Computed values

[transition-state theory on optB88-vdW//r²SCAN+rVV10 (no better than guessing on published processes)] wurtzite CoO(0001) with 5.7 bridging OH per nm² (a model of cobalt's native oxide) versus methylated amorphous SiO2 (a model of SiOCH), with 2.8 Si-CH3 and 1.4 OH per nm², initial uptake of bis(ethylcyclopentadienyl)ruthenium after the inhibitor acetylacetone (enol) (100 Pa; a full layer wherever it stays), precursor pressure at the surface 10 Pa (remark: r2SCAN+rVV10 missed its lab check on sticking probabilities; first steps on ideal surfaces, not a film's selectivity; one patch of a glass that a learned potential made; the slab may have a lower form; this approach missed its lab check on selectivity; this method nearly closes the oxide's gap; uptake on SiOCH may be too high; uptake on oxidised Co is rough): log10 of the uptake rate on oxidised Co over that on SiOCH (250 °C) = -10.5, log10 of the uptake rate on oxidised Co over that on SiOCH (350 °C) = -9.6